Calculated properties

Ba3Rh(CN)3 [P63/m] was studied in G0W0 from r²SCAN (with r²SCAN's spin-orbit coupling added), where its theoretical E_g^dir (G0W0+SOC) equals 1.88 eV and its theoretical minimum direct gap minus fundamental gap from G0W0 with spin-orbit coupling equals 0.58 eV.
rutile titania was studied in G0W0 from r²SCAN, where its theoretical E_g^dir (G0W0+SOC) equals 3.39 eV and its theoretical minimum direct gap minus fundamental gap from G0W0 with spin-orbit coupling equals 0.00 eV.
podlesnoite (BaCa2C2O6F2) was studied in G0W0 from r²SCAN (with r²SCAN's spin-orbit coupling added), where its theoretical E_g^dir (G0W0+SOC) equals 8.82 eV and its theoretical minimum direct gap minus fundamental gap from G0W0 with spin-orbit coupling equals 0.00 eV.
Ti2PbO6 [No. 60] was studied in G0W0 from r²SCAN (with r²SCAN's spin-orbit coupling added), where its theoretical E_g^dir (G0W0+SOC) equals 3.36 eV and its theoretical minimum direct gap minus fundamental gap from G0W0 with spin-orbit coupling equals 0.11 eV.
Within G0W0 from r²SCAN (with r²SCAN's spin-orbit coupling added), zirconium oxide [No. 12] is found to have a theoretical E_g^dir (G0W0+SOC) of 6.99 eV and a theoretical minimum direct gap minus fundamental gap from G0W0 with spin-orbit coupling of 0.25 eV.
Within G0W0 from r²SCAN (with r²SCAN's spin-orbit coupling added), HfTlRbSe3 [No. 11] is found to have a theoretical E_g^dir (G0W0+SOC) of 2.07 eV and a theoretical minimum direct gap minus fundamental gap from G0W0 with spin-orbit coupling of 0.00 eV.
Within G0W0 from r²SCAN (with r²SCAN's spin-orbit coupling added), InZnPS [No. 160] is found to have a theoretical E_g^dir (G0W0+SOC) of 1.82 eV and a theoretical minimum direct gap minus fundamental gap from G0W0 with spin-orbit coupling of 0.00 eV.
Al2Ca3P4 [No. 15] was studied in G0W0 from r²SCAN, where its theoretical E_g^dir (G0W0+SOC) equals 2.35 eV and its theoretical minimum direct gap minus fundamental gap from G0W0 with spin-orbit coupling equals 0.00 eV.
Within G0W0 from r²SCAN (with r²SCAN's spin-orbit coupling added), InZn2AgTe4 [No. 82] is found to have a theoretical E_g^dir (G0W0+SOC) of 1.19 eV and a theoretical minimum direct gap minus fundamental gap from G0W0 with spin-orbit coupling of 0.00 eV.
alpha-tin(II) selenide was studied in G0W0 from r²SCAN (with r²SCAN's spin-orbit coupling added), where its theoretical E_g^dir (G0W0+SOC) equals 1.52 eV and its theoretical minimum direct gap minus fundamental gap from G0W0 with spin-orbit coupling equals 0.25 eV.
Zr3GeO8 [I-42m] was studied in G0W0 from r²SCAN (with r²SCAN's spin-orbit coupling added), where its theoretical E_g^dir (G0W0+SOC) equals 6.34 eV and its theoretical minimum direct gap minus fundamental gap from G0W0 with spin-orbit coupling equals 0.19 eV.
Within G0W0 from r²SCAN (with r²SCAN's spin-orbit coupling added), Sn2Zn2SbP3 [No. 5] is found to have a theoretical E_g^dir (G0W0+SOC) of 1.01 eV and a theoretical minimum direct gap minus fundamental gap from G0W0 with spin-orbit coupling of 0.00 eV.
InAlN2 [Pna21] was studied in G0W0 from r²SCAN (with r²SCAN's spin-orbit coupling added), where its theoretical E_g^dir (G0W0+SOC) equals 3.07 eV and its theoretical minimum direct gap minus fundamental gap from G0W0 with spin-orbit coupling equals 0.00 eV.
Within G0W0 from r²SCAN (with r²SCAN's spin-orbit coupling added), aeschynite-type calcium metatantalate is found to have a theoretical E_g^dir (G0W0+SOC) of 5.52 eV and a theoretical minimum direct gap minus fundamental gap from G0W0 with spin-orbit coupling of 0.00 eV.
Within G0W0 from r²SCAN (with r²SCAN's spin-orbit coupling added), TeSe5 [C2] is found to have a theoretical E_g^dir (G0W0+SOC) of 1.38 eV and a theoretical minimum direct gap minus fundamental gap from G0W0 with spin-orbit coupling of 0.05 eV.
Within G0W0 from r²SCAN (with r²SCAN's spin-orbit coupling added), BaGa2GeS6 [P1] is found to have a theoretical E_g^dir (G0W0+SOC) of 4.40 eV and a theoretical minimum direct gap minus fundamental gap from G0W0 with spin-orbit coupling of 0.10 eV.